{"compound": "zinc-blende indium monoantimonide", "system": "neutral vacant Sb site (Va_Sb), 32-atom supercell, In-rich conditions", "method": "PBEsol", "defect formation energy [eV]": 2.34}
{"compound": "trigonal Mo3NbS7Se", "space_group": "P3m1, No. 156", "system": "neutral vacant S site (Va_S) (site 3 of 7), 36-atom cell, chemical potentials of the pure elements", "method": "MACE-MPA-0 (machine-learned potential)", "remark": "doubtful: it includes the strain energy of another functional's geometry", "defect formation energy [eV]": 2.36}
{"compound": "rhombohedral ordered AlP0.5As0.5", "space_group": "R3m, No. 160", "system": "neutral vacant P site (Va_P), 28-atom supercell under -1% (0001) biaxial strain ({111} of the parent cubic lattice), pure-element chemical potentials", "method": "rSCAN", "remark": "doubtful: it includes the strain energy of another functional's geometry", "defect formation energy [eV]": 4.91}
{"compound": "wurtzite carborundum", "system": "neutral vacant C site (Va_C), 36-atom supercell, Si-rich conditions", "method": "LDA", "remark": "doubtful: it includes the strain energy of another functional's geometry", "defect formation energy [eV]": 4.28}
{"compound": "monoclinic CdMg2O5Zn2", "space_group": "Cm, No. 8", "system": "neutral vacant Zn site (Va_Zn) (site 1 of 2), 30-atom cell, chemical potentials of the pure elements", "method": "r2SCAN+D4", "remark": "doubtful: it includes the strain energy of another functional's geometry", "defect formation energy [eV]": 6.44}
{"compound": "monoclinic AlGaIn2N4", "space_group": "P2_1, No. 4", "system": "neutral interstitial Al (Al_i), 32-atom cell, chemical potentials of the pure elements", "method": "PBE+D3", "remark": "doubtful: it includes the strain energy of another functional's geometry", "defect formation energy [eV]": 4.70}
{"compound": "tetragonal Cu2OSe", "space_group": "P-4m2, No. 115", "system": "neutral interstitial Se (Se_i), 32-atom cell, chemical potentials of the pure elements", "method": "PBE+D3(BJ)", "remark": "doubtful: it includes the strain energy of another functional's geometry", "defect formation energy [eV]": 0.98}
{"compound": "triclinic silicon(IV) oxide", "space_group": "P1, No. 1", "system": "neutral vacant O site (Va_O) (site 8 of 8), 24-atom supercell, O-rich conditions", "method": "SevenNet-l3i5 (machine-learned potential)", "defect formation energy [eV]": 5.73}
{"compound": "orthorhombic CdMgS4Zn2", "space_group": "Amm2, No. 38", "system": "neutral vacant Cd site (Va_Cd), 32-atom cell, chemical potentials of the pure elements", "method": "optB88-vdW", "remark": "doubtful: it includes the strain energy of another functional's geometry", "defect formation energy [eV]": 3.61}
{"compound": "triclinic ordered Si0.5Ge0.5", "space_group": "P1, No. 1", "system": "neutral vacant Ge site (Va_Ge) (site 4 of 4), 32-atom supercell, Si-rich conditions", "method": "PBE", "remark": "doubtful: it includes the strain energy of another functional's geometry", "defect formation energy [eV]": 3.30}
{"compound": "tetragonal tantalum diphosphide", "space_group": "I4/mmm, No. 139", "system": "neutral Ta on the P site (Ta_P), 27-atom supercell, P-rich conditions", "method": "PBE", "defect formation energy [eV]": 2.79}
{"compound": "cubic ordered InAs0.25P0.75", "space_group": "P-43m, No. 215", "system": "neutral vacant P site (Va_P), 32-atom cell, chemical potentials of the pure elements", "method": "PBEsol", "remark": "doubtful", "defect formation energy [eV]": 2.43}
{"compound": "MgZnO2", "space_group": "R3m", "system": "neutral Mg vacancy, 28-atom cell, from the pure elements", "method": "PBE", "remark": "doubtful: it includes the strain energy of another functional's geometry", "defect formation energy [eV]": 8.47}
{"compound": "tetragonal AsCuSiZr", "space_group": "P4/nmm, No. 129", "system": "neutral vacant Cu site (Va_Cu), 32-atom cell, chemical potentials of the pure elements", "method": "PBE", "defect formation energy [eV]": 0.01}
{"compound": "rhombohedral Se6Sn2Ti", "space_group": "R-3, No. 148", "system": "neutral Sn on the Se site (Sn_Se), 36-atom cell, chemical potentials of the pure elements", "method": "optB88-vdW", "remark": "doubtful: it includes the strain energy of another functional's geometry", "defect formation energy [eV]": -0.24}
{"compound": "monoclinic AsGa2InP2", "space_group": "Cm, No. 8", "system": "neutral vacant In site (Va_In), 36-atom cell, chemical potentials of the pure elements", "method": "PBEsol", "defect formation energy [eV]": 3.83}